DFT results

- wurtzite zinc monoxide, zinc-site silicon adjacent to zinc-site magnesium (Si$_{Zn}$–Mg$_{Zn}$), charge +2, Cs symmetry, local vibrational mode: the 8th highest of 9 found about its light atoms, in a phonon gap: r2SCAN (remark: further local modes may be missing) angle between the c axis and the displacement of the defect Mg atom 35 deg